Computed values

Task: estimate the DFT (PBEsol) result for Cr substituting for Ge (site 1 of 3) in IrGe4 (P3121) (1 in 24).
Answer: ΔE_sub 0.98 eV

Q: What does vdW-DF2 give for PtPdNa2K2As4 (C2/m)?
A: The E_form is -0.55 eV atom⁻¹.